titanium platinum nitride (Ti₃PtN) (Pmmm, no. 47) by DFT-r2SCAN → N(E) within ~0.2 eV of EF 0.771 states/eV per atom
yttrium aluminum silicide (Y₂AlSi₂) (Immm, no. 71), (001) in-plane biaxial strain of +1% by LDA (VWN) → N(E) within ~0.2 eV of EF 0.508 states/eV per atom
titanium oxide (Ti₂O) (P4₂/mnm, no. 136), using the Zr₂O cell parameters by OFR2 → N(E) within ~0.2 eV of EF 0.936 states/eV per atom
D022 Al₃V, (110)-plane biaxial strain: +1%, cell clamped out of plane by DFT-PBEsol → N(E) within ~0.2 eV of EF 0.257 states/eV per atom, Fermi-surface average of vF 1.997 10⁵ m/s, strain energy per atom 3.001 meV per atom, average of the two in-plane principal stresses (tension taken as positive) 3.244 GPa